DFT results

detailed balance with unit sticking on RPBE//rev-vdW-DF2 predicts that HI on the Si/Ti-terminated (0001) surface of Ti₅Si₃ (remark: the same calculation in rev-vdW-DF2 missed its lab check on binding energies; the program warned about an electronic state; some starts fell apart, so it may be short-lived) has a lg(k_des/s⁻¹) at T = 200 °C of 12.9, a lg(k_des/s⁻¹) at T = 300 °C of 13.2 and a lg(k_des/s⁻¹) at T = 400 °C of 13.4.

DFT-HSE06 gives O on S's site next to Se on S's site in 2H-MoS2 (P63/mmc) (2H polytype, at the measured lattice, charge 0, C1 symmetry, local vibrational mode: the 2nd highest of 4) (remark: may lie within the host's longitudinal optical band) a harmonic frequency ω of 505 cm⁻¹.

DFT-r2SCAN gives Ge at the Σ11 (332) symmetric tilt grain boundary about [11̄0] in bcc Mo (solute swapped for a Mo atom 3.8 Å from the plane of the boundary, one per 0.93 nm² of boundary area) (remark: this method missed its lab check) a solute segregation energy, referenced to a substitutional site in bulk Mo (negative values favour segregation) of 0.02 eV.

DFT-HSE06 predicts that the hydrogen-nitrogen pair (Hᵢ–N(O)) in cubic yttria (charge -1, spin 1/2, about C1 symmetry, nucleus: Y with 6 O at 2.24 to 2.39 Å, 3.75 Å from the atom with the most spin) (remark: hardly checked against measurements for such a metal; this charge is never the stable one; the orbital term is left out, and may be large; the isotropic part lacks core polarization) has a ⁸⁹Y principal hyperfine coupling constant (smallest in magnitude) of -23.5 MHz, an intermediate-magnitude principal value of the ⁸⁹Y hyperfine tensor of -24.7 MHz and a largest-magnitude principal value of the ⁸⁹Y hyperfine tensor of -33.0 MHz.

r²SCAN on r²SCAN+rVV10 geometries predicts that the reaction Zr-O + CH3OH → Zr-OCH3 + H-O of one molecule with one Zr-O bond in ZrO₂ in non-crystalline form (site picked for a low product: 2.18 Å bond, attacked Zr coordinated by 6 O, leaving O coordinated by 4 Zr at 100°, 103°, 106° to the bond) (remark: barely checked against measurements; a learned potential made the glass; other bonds change too; probably about 0.2 eV too low, to judge by coupled cluster on molecules; the search is unsure in glasses with a metal; the attacked bond doesn't fully break) has an energy of the transition state with respect to the separated reactants (free molecule and glass) of 2.28 eV and an E_act with respect to the molecule's most favorable state next to the bond of 1.43 eV.

r²SCAN+rVV10 predicts that the reaction Sr-O + HF → Sr-F + H-O of one molecule with one Sr-O bond in amorphous SrTiO3 (at one 2.55 Å bond picked for a low transition state, with the attacked Sr bonded to 6 O, and the leaving O to 1 Ti and 3 Sr at angles of 93°, 100° and 143° to the bond, before the molecule comes) (remark: a learned potential made the glass) has a Bader effective charge of the Sr being attacked of 1.62 e and a Bader effective charge of the departing O atom of -1.29 e.

r²SCAN+rVV10 predicts that the reaction 1/2 H2(g) → H(surface) on clean Rh(100) surface after uptake of 13.9 H atoms/nm² (cell area 1.15 nm²) (remark: this method missed its lab check; its electronic state is in doubt; r2SCAN+rVV10's magnetism here may be an artefact) has an integral reaction energy at this coverage, averaged from zero coverage of -0.61 eV and a mean differential reaction energy over the coverage step from 10.5 per nm² to this coverage of -0.56 eV.

ωB97X-D3(BJ) predicts that the transition state of the gas-phase protolysis W((CH3)3CN)2(N(CH3)2)2 + CH3OH → W((CH3)3CN)2(N(CH3)2)(CH3O) + HN(CH3)2 (on the singlet surface) has a modulus of the imaginary frequency ω‡ of 494 cm⁻¹ and a Hirshfeld group charge Q of the atoms originating from the first reactant of 0.01 e.

HSE06 on r²SCAN geometries gives a Ga atom (bonded to 4 O; 3.16 Å from the defect) at interstitial H (charge +1; as a hydroxyl; nearest metals Zn at 2.4 Å, Ga at 2.7 Å, Zn at 2.8 Å, Ga at 2.8 Å and Zn at 2.9 Å) in InGaZnO₄ in a low-density amorphous state at 5.53 g/cm³ (remark: such values missed their lab check; a learned potential made the glass) a gallium-71 quadrupolar coupling C_Q of 15.4 MHz.

r²SCAN+rVV10 gives zinc and zirconium co-doped AlN, hexagonal BN-like polymorph with planarity enforced, 8.33% and 8.33% of cation sites respectively (in-plane cell vectors of the wurtzite phase's (0001) plane scaled by -3% biaxial strain, one special quasi-random Al₄₀Zn₄Zr₄N₄₈ cell) an effective coordination number of aluminum of 3.2, an average bond length of Al of 1.773 Å, an effective coordination number of zinc of 3.1, an average bond length of Zn of 1.870 Å, an effective coordination number of zirconium of 3.6 and an average bond length of Zr of 1.970 Å.

DFT-r2SCAN gives an O atom (bonded to 4 In; 3.73 Å from the defect) at an O vacancy (charge +2; the missing O was bonded to 3 In; nearest metals In at 2.3 Å, In at 2.3 Å, In at 2.6 Å, In at 3.0 Å and In at 3.5 Å) in am-In₂O₃ (remark: such values missed their lab check; a learned potential made the glass; includes a lasting rearrangement of the glass) an oxygen-17 quadrupolar coupling C_Q of -1.82 MHz and an electric field gradient asymmetry parameter of 0.27.

DD-RSH-CAM predicts that substitutional bismuth on the selenium site in B1 lead(II) selenide (remark: spin-orbit coupling matters here, and is left out; may be too deep; this method missed its lab check) has an E(0/-1) - E_VBM of 0.08 eV and an E_CBM - E(0/-1) of 0.46 eV.

DFT-r2SCAN predicts that a threefold-coordinated Si atom with one dangling bond and three N neighbours, near the interface between Si₃N₄ and the polar faces of Al₀.₂₅Ga₀.₇₅N (1.0 Å into the amorphous Si3N4 from interface 2, the N face, (000-1), of Al0.25Ga0.75N against Si3N4, total charge 0, reaction: Si-H + H′2 → Si-H′ + HH′) (remark: one path at one site in one model; not checked against measurements) has a forward activation energy of 1.74 eV, an Ea,rev of 2.44 eV and a ΔE_rxn of -0.70 eV.

DFT-HSE06 predicts that V_O defect in amorphous In-Ta oxide, In/Ta = 5/1 (averaged over sites, EF = CBM, ½O₂ reference) (remark: a learned potential made the glass; not checked against measurements; single trapped electrons weren't searched, and may be lower in hybrids) has a formation energy in charge state +2 of 2.57 eV.

DFT-PBEsol predicts that diffusion of O along the fcc Au Σ5 (310)[001] symmetric tilt GB (remark: the same calculation in r2SCAN missed its lab check) has an O_i migration barrier, [001] direction of 0.23 eV and an O_i migration barrier, [13̄0] direction of 0.69 eV.

RPBE//rev-vdW-DF2 predicts that the reaction cyclo[C(CHC)CCCHCH]* → cyclo[CCCCHCH]* + CHC* on Ru(10-15) precovered with 8.9 O per nm² (1.35 nm² cell) (remark: not checked against measurements; the layer rearranges into a higher form than its reference, and a lower one may exist; the search may have missed a lower arrangement of the layer) has a reaction energy with each species adsorbed separately of 0.60 eV.

r²SCAN+rVV10 predicts that the reaction Si-H + HCl → Si-Cl + H2 of one molecule with one Si-H bond in amorphous hydrogenated silicon with 10 at.% hydrogen content (simulated as H₁₂Si₁₀₈) (one selected 1.49 Å bond with a low TS, the attacked Si bonded to H at 1.49 Å and to Si at 2.40, 2.44 and 2.47 Å, the leaving H bonded to 1 Si) (remark: this method missed its lab check on reaction energies; a learned potential made the glass; some cells of the glass have a lower form) has a ΔEr (free gas + empty glass → reacted glass + free gaseous byproduct, < 0 if favorable) of -0.63 eV.

RPBE//rev-vdW-DF2 gives SiHCl₃ adsorbed on Ni/Si-terminated NiSi(111) precovered with 1.3 iPr-amd per nm² (1.54 nm² cell, iPr-amd: N,N'-diisopropylacetamidinate) (remark: the same calculation in rev-vdW-DF2 missed its lab check on clean surfaces; the clean surface's cell may differ in width) a change in adsorbate binding energy from the clean surface (positive = weakened, negative = strengthened) of 0.26 eV.

DFT-r2SCAN predicts that substitutional platinum on the gallium site in zinc blende gallium(III) phosphide (F4̄3m, No. 216) (spin magnetic moments of 1 and 0 μB in charge states -2 and -3, respectively) (remark: such barriers missed their lab check, and real ones can be far lower) has a classical thermal barrier for electron capture from the 1D configuration-coordinate model, starting charge state -2 of 0.01 eV and a Marcus electron-capture barrier, q = -2 of 0.01 eV.

HSE06-D3(BJ) on r²SCAN+rVV10 geometries predicts that one P atom on free-standing monolayer 1H-WS₂ with two S vacancies, one in each face and as close as they can be (remark: barely checked against measurements) has an energy released on binding the free atom at its most stable site of 5.00 eV and an energy of the most stable site referenced to the pristine-sheet adatom of -4.32 eV.

HSE06 ΔSCF on r²SCAN+rVV10 geometries predicts that a Si atom (in Cl3Si; bonded to 3 Cl, and to O of the surface) of reacted SiCl4 (split into Cl3Si (on Cu and O) and Cl (on Cu)) on clean (111)-oriented Cu₂O surface (areal coverage of 0.81 per square nanometer) (remark: not checked against measurements; another termination may be more stable; the surface is metastable, as it has a lower form; includes a rearrangement of the slab; other products may be lower; less sure, as electrons probably drifted into a level that the hole pulls down) has an EB(Si 2p3/2) − EB(Si 2p3/2 of Si bonded to 4 Cl in gas-phase SiCl₄) of -1.41 eV.

HSE06 on r²SCAN geometries predicts that an O atom (bonded to 2 In and 1 Ga at 1.81 to 2.14 Å) in amorphous 2:3:1 indium-gallium-zinc oxide (quenched structure 3, no defects) (remark: such values missed their lab check; a learned potential made the glass) has an oxygen-17 quadrupolar coupling C_Q of 5.25 MHz.

HSE06 ΔSCF on r²SCAN+rVV10 geometries predicts that a C atom (in C2H5Zn; bonded to 2 H, C and Zn) of the adsorbed product of the step ZnEt2 → ZnEt* + Et* on clean (101̄0)-oriented AlN surface (areal coverage of 1.08 per square nanometer) (remark: its lab check passed, but had no case like this; the product may have lower forms) has a C 1s core-level binding energy (CLBE, from the surface's pre-adsorption vacuum level, aligned to one measured peak) of 289.19 eV.

PBEsol ΔSCF on r²SCAN+rVV10 geometries predicts that an Al atom (bonded to 2 C, and to 3 Co of the surface) of intact adsorbed AlEt3 on pristine Co(0001) (areal coverage of 1.19 per square nanometer) (remark: not checked against measurements; partly dissociated, with a bond stretched by over 18%; at best metastable, as a reacted form is lower) has a core-level Al 2p3/2 binding-energy shift (relative to Al bonded to 3 C in gaseous AlEt3, after adding the adsorbate-free surface's work function) of -1.44 eV.

DFT-r2SCAN predicts that an O atom (bonded to 3 Ga; 3.42 Å from the defect) at an O vacancy with one H 2.3 Å away (charge -1; as H on metal; the missing O was bonded to 3 Ga; the metals nearest to the vacant site are Ga at 1.0 Å, Ga at 1.7 Å, Ga at 3.0 Å, Ga at 3.5 Å and Ga at 3.6 Å) in amorphous Ga2O3 (remark: such values missed their lab check; a learned potential made the glass; metals trap two of the electrons; includes a lasting rearrangement of the glass) has an oxygen-17 quadrupolar coupling C_Q of 6.15 MHz and an electric field gradient asymmetry parameter of 0.59.

PBEsol ΔSCF on r²SCAN+rVV10 geometries predicts that a C atom (in C7H6O; bonded to H and 2 C; one of 5 alike) of reacted benzaldehyde (inserted into a surface Si-O bond) on dehydrated amorphous SiO₂ surface exposing strained silicon atoms and bearing 1.4 free OH groups per square nanometer (areal coverage of 0.69 per square nanometer) (remark: not checked against measurements; one small patch, and a learned potential made the glass; the surface is metastable, as it has a lower form; other products may be lower) has a core-level C 1s binding-energy shift (relative to C bonded to H and 2 C in gaseous benzaldehyde, a mean over 5 such atoms) of -1.00 eV.

harmonic transition-state theory on rev-vdW-DF2 predicts that the dissociation of adsorbed SiH₃Cl into adsorbed SiH₃ and adsorbed Cl on the Si-terminated (011) surface of IrSi (b < a < c setting) precovered with 7.6 Si per nm² (A = 1.57 nm²) (remark: this method missed its lab check on clean surfaces' barriers; the surface itself rearranges) has a base-10 logarithm of the per-site reverse rate constant in s⁻¹ at 300 °C and unit coverages of -0.1.

r²SCAN molecular dynamics gives the recoil ejection of Cl from the surface of dimerized Ge(100) (2×1) with a single Cl chemisorbed on every dimer atom (one trajectory, outermost Cl atom with 1 Cl-Ge bond to the surface given 4.607 eV at 25° from the outward surface normal, random unshadowed azimuth, cell area 1.28 nm², T = 0 K) a magnetization integrated over the atomic spheres of the Cl at 12.36 fs of 0.00 Bohr magnetons, a magnetization integrated over the atomic spheres of the Cl at 27.53 fs of 0.00 Bohr magnetons, a magnetization integrated over the atomic spheres of the Cl at 46.31 fs of 0.00 Bohr magnetons, a magnetization integrated over the atomic spheres of the Cl at 73.13 fs of 0.47 Bohr magnetons and a magnetization integrated over the atomic spheres of the Cl at 108.07 fs of 0.51 Bohr magnetons.

DFT-HSE06 gives a dangling bond on a Ge atom back-bonded to three O atoms near the interface between nitrided GeO₂ and Ge(001) (5.1 Å into the amorphous GeO2 from interface 1, total charge 0, reaction: Ge• + HCl → Ge-Cl + H) (remark: one path at one site in one model; the released atom ends up bonded, not free; not checked against measurements) a forward activation energy of 0.91 eV, an Ea,rev of 1.19 eV and a ΔE_rxn of -0.28 eV.

HSE06 on r²SCAN geometries gives an O atom (bonded to 1 Ga and 3 Zn; 3.23 Å from the defect) at an O vacancy holding two H (charge 0; as two H on metals; the missing O was bonded to 1 Ga and 3 Zn; nearest metals Ga at 1.6 Å, Zn at 2.1 Å, Zn at 2.2 Å, Zn at 3.0 Å and Zn at 3.5 Å) in amorphous Ga-Zn-O with Ga:Zn = 1:5 (remark: such values missed their lab check; a learned potential made the glass; includes a lasting rearrangement of the glass) an oxygen-17 quadrupolar coupling C_Q of 1.63 MHz.

optB88-vdW on rev-vdW-DF2 geometries predicts that an ordered monolayer of the carboxylic acid C7H5F9O2 (R-COOH → RCOO* + ½ H2, R = 1H,1H,2H,2H-perfluorohexyl) on pristine Ir(111) (grafting density 2.24 molecules/nm², 1 per simulation cell) (remark: this kind of calculation missed its lab check; such changes were mostly too negative; noisy by about 0.05 eV) has a work function difference (coated minus uncoated) of -1.06 eV.

rev-vdW-DF2 predicts that the dissociation of adsorbed RuH(PF₃) into adsorbed Ru(PF₃) and H on the Al/Ru-terminated RuAl(110) surface (remark: the barrier may be far too high, as the path may not begin at the reactant's lowest pose) has a stretched Ru-H bond length in the TS geometry (bond breaking) of 2.66 Å, a magnitude of the imaginary vibrational wavenumber at the saddle point, slab kept rigid of 454 cm⁻¹, a net atomic Bader charges summed over the adsorbate in the transition state of -0.99 e and an E_ZPE(TS) − E_ZPE(IS) of -0.05 eV.